Within rev-vdW-DF2, SiH2 on Si-precovered (8.2 Si/nm²) Ru/Si-terminated CsCl-type RuSi(110) (0.97 nm² surface supercell) is found to have a shortest bond from adsorbate Si to surface Ru of 2.46 Å and a Si-H bond length within the adsorbate of 1.50 Å.